isolated neutral Ru–Cs diatomic system, lowest electronic state found, positive if the Cs end is positive; scalar-relativistic r²SCAN; dipole moment at a separation of 0.8 Å: 1.42 D; dipole moment at a separation of 0.9 Å: -2.44 D; dipole moment at a separation of 1 Å: 1.70 D; dipole moment at a separation of 1.1 Å: 1.26 D; dipole moment at a separation of 1.2 Å: 0.48 D; dipole moment at a separation of 1.3 Å: -0.12 D